Calculated properties

Q: What does DFT-PBEsol give for vanadium incorporated on the gallium sublattice in β-Ga2O3 (octahedral Ga site, charge +2)?
A: The distance from V to O (the 5th to 6th nearest O) is 2.10 Å and the stretching force constant between V and O (the 5th to 6th nearest O) is -0.6 eV/Å².